DFT results

amorphous In-Zn oxide (In:Zn = 5:1), O atom (bonded to 4 In; 3.59 Å from the defect) at an O vacancy holding two H (charge +2; as one H on metal and a hydroxyl; the missing O was bonded to 3 In; nearest metals In at 1.9 Å, In at 2.2 Å, In at 2.7 Å, In at 3.1 Å and In at 3.3 Å); HSE06 on r2SCAN geometries (remark: such values missed their lab check; a learned potential made the glass); ¹⁷O quadrupolar coupling constant C_Q 3.41 MHz
amorphous Ga-Zn-O with Ga:Zn = 1:5, O atom (bonded to 3 Ga; 2.82 Å from the defect) at an O vacancy holding one H (charge +1; as H on metal; the missing O was bonded to 2 Ga and 1 Zn; nearest metals Ga at 1.7 Å, Zn at 2.0 Å, Ga at 2.9 Å, Zn at 3.1 Å and Ga at 3.4 Å); HSE06 on r2SCAN geometries (remark: such values missed their lab check; a learned potential made the glass); ¹⁷O quadrupolar coupling constant C_Q 5.82 MHz
In-Ga-Zn oxide (amorphous, 1:3:2 metal atomic ratio), O atom (bonded to 1 In and 2 Ga; 2.17 Å from the defect) at interstitial H (charge +1; as a hydroxyl; nearest metals Zn at 2.4 Å, In at 2.5 Å, Zn at 2.6 Å, Ga at 2.8 Å and Zn at 3.5 Å); r2SCAN (remark: such values missed their lab check; a learned potential made the glass); ¹⁷O quadrupolar coupling constant C_Q 5.09 MHz; EFG asymmetry parameter η 0.31
In-Ga-Zn oxide (amorphous, 2:3:1 metal atomic ratio), O atom (bonded to 1 Ga and 2 Zn at 1.80 to 1.91 Å), quenched, defect-free, sample ID 4; r2SCAN with semicore states (remark: such values missed their lab check; a learned potential made the glass); ¹⁷O quadrupolar coupling constant C_Q 4.67 MHz
In-Ga-Zn oxide (amorphous, 3:2:1 metal atomic ratio), O atom (bonded to 2 In, 1 Ga and 1 Zn at 1.94 to 2.13 Å), quenched, defect-free, sample ID 7; LAK on r2SCAN geometries (remark: such values missed their lab check; a learned potential made the glass); ¹⁷O quadrupolar coupling constant C_Q 2.62 MHz
amorphous In-Ga-O with In:Ga = 1:5, O atom (bonded to 2 In and 2 Ga; 3.48 Å from the defect) at interstitial H (charge -1; as a hydroxyl; nearest metals Ga at 2.2 Å, Ga at 2.3 Å, Ga at 2.3 Å, Ga at 2.6 Å and Ga at 2.7 Å); r2SCAN (remark: such values missed their lab check; a learned potential made the glass; metals trap two of the electrons, and in HSE06 such forms are almost never as stable as charge +1; includes a lasting rearrangement of the glass); ¹⁷O quadrupolar coupling constant C_Q 1.27 MHz; EFG asymmetry parameter η 0.68
amorphous In-Zn-O with In:Zn = 1:1, O atom (bonded to 2 In and 2 Zn; 2.78 Å from the defect) at interstitial H (charge -1; as H on metal; nearest metals Zn at 1.6 Å, In at 1.9 Å, Zn at 2.2 Å, In at 3.2 Å and In at 3.2 Å); HSE06 on r2SCAN geometries (remark: such values missed their lab check; a learned potential made the glass; usually not the lowest form at this charge; the sign means little, as η is near 1); ¹⁷O quadrupolar coupling constant C_Q -1.35 MHz
amorphous In2O3, O atom (bonded to 4 In; 2.75 Å from the defect) at an O vacancy holding one H (charge +1; as H on metal; the missing O was bonded to 3 In; nearest metals In at 2.1 Å, In at 2.2 Å, In at 2.3 Å, In at 3.1 Å and In at 3.2 Å); LAK on r2SCAN geometries (remark: such values missed their lab check; a learned potential made the glass); ¹⁷O quadrupolar coupling constant C_Q -2.02 MHz
amorphous Ga-Zn-O with Ga:Zn = 5:1, O atom (bonded to 3 Ga; 3.50 Å from the defect) at interstitial H (charge +1; as a hydroxyl; nearest metals Ga at 2.5 Å, Ga at 2.5 Å, Ga at 2.8 Å, Zn at 3.1 Å and Zn at 3.3 Å); r2SCAN (remark: such values missed their lab check; a learned potential made the glass); ¹⁷O quadrupolar coupling constant C_Q 6.45 MHz; EFG asymmetry parameter η 0.16
amorphous In-Ga-Zn oxide (In:Ga:Zn = 2:1:2), O atom (bonded to 1 In, 1 Ga and 2 Zn; 2.95 Å from the defect) at an O vacancy holding two H (charge 0; as two H on metals; the missing O was bonded to 3 In and 1 Zn; nearest metals In at 2.0 Å, Zn at 2.1 Å, In at 2.2 Å, In at 2.3 Å and Zn at 3.6 Å); r2SCAN (remark: such values missed their lab check; a learned potential made the glass); ¹⁷O quadrupolar coupling constant C_Q -2.54 MHz; EFG asymmetry parameter η 0.50
amorphous In-Ga oxide (In:Ga = 1:2), O atom (bonded to 3 In; 2.79 Å from the defect) at interstitial H (charge +1; as a hydroxyl; nearest metals In at 2.5 Å, In at 2.5 Å, In at 2.7 Å, Ga at 2.7 Å and Ga at 2.7 Å); r2SCAN (remark: such values missed their lab check; a learned potential made the glass); ¹⁷O quadrupolar coupling constant C_Q 5.27 MHz; EFG asymmetry parameter η 0.51
amorphous In-Ga-Zn oxide (In:Ga:Zn = 1:1:4), O atom (bonded to 1 Ga and 3 Zn; to 1 Ga and 2 Zn without the defect; 2.41 Å from the defect) at an O vacancy with one H 3.4 Å away (charge -1; as H on metal; the missing O was bonded to 1 Ga and 2 Zn; the metals nearest to the vacant site are Zn at 1.6 Å, Zn at 1.7 Å, Zn at 2.1 Å, Zn at 2.2 Å and Zn at 3.3 Å); r2SCAN (remark: such values missed their lab check; a learned potential made the glass; it may ionize in a larger cell; metals trap two of the electrons, and in HSE06 such forms are almost never as stable as charge +1; includes a lasting rearrangement of the glass); ¹⁷O quadrupolar coupling constant C_Q 2.01 MHz; EFG asymmetry parameter η 0.86
In-Ga-Zn oxide (amorphous, 1:4:1 metal atomic ratio), O atom (bonded to 3 Ga; 2.34 Å from the defect) at interstitial H (charge -1; as H on metal; nearest metals Ga at 1.6 Å, Zn at 2.4 Å, Ga at 2.8 Å, Zn at 2.9 Å and Ga at 3.0 Å); HSE06 on r2SCAN geometries (remark: such values missed their lab check; a learned potential made the glass; usually not the lowest form at this charge); ¹⁷O quadrupolar coupling constant C_Q 5.80 MHz
amorphous In-Zn-O with In:Zn = 1:2, O atom (bonded to 3 In and 1 Zn; 3.57 Å from the defect) at interstitial H (charge +1; as a hydroxyl; nearest metals Zn at 2.3 Å, Zn at 2.5 Å, In at 2.7 Å, In at 2.7 Å and In at 2.7 Å); r2SCAN (remark: such values missed their lab check; a learned potential made the glass; the sign means little, as η is near 1); ¹⁷O quadrupolar coupling constant C_Q -1.79 MHz; EFG asymmetry parameter η 0.94
amorphous In-Ga-O with In:Ga = 2:1, O atom (bonded to 3 In; 2.78 Å from the defect) at an O vacancy holding two H (charge +2; as one H on metal and a hydroxyl; the missing O was bonded to 2 In and 1 Ga; nearest metals Ga at 1.9 Å, In at 2.2 Å, In at 2.2 Å, In at 3.4 Å and In at 3.7 Å); HSE06 on r2SCAN geometries (remark: such values missed their lab check; a learned potential made the glass); ¹⁷O quadrupolar coupling constant C_Q 3.92 MHz
amorphous In-Ga-Zn oxide (In:Ga:Zn = 1:1:2), O atom (bonded to 1 In, 1 Ga and 1 Zn; 2.74 Å from the defect) at an O vacancy holding two H (charge 0; as two H on metals; the missing O was bonded to 1 Ga and 2 Zn; nearest metals Ga at 1.9 Å, Zn at 1.9 Å, Zn at 2.1 Å, Zn at 3.1 Å and Ga at 3.3 Å); r2SCAN (remark: such values missed their lab check; a learned potential made the glass); ¹⁷O quadrupolar coupling constant C_Q 5.68 MHz; EFG asymmetry parameter η 0.82